Simulation summary

La3NiIr2Zn3 (space group P-62m) by optB88-vdW (remark: doubtful: it includes the strain energy of another functional's geometry) => energy of mixing from LaIrZn and LaNiZn in the P-62m structure -19.46 meV/atom